Simulation summary

N12 predicts that In<sub>4</sub>AsN<sub>2</sub>P (Cm, #8) has an energy of mixing from In4N3P and In4As3P in the Cm structure of 90.42 meV/atom.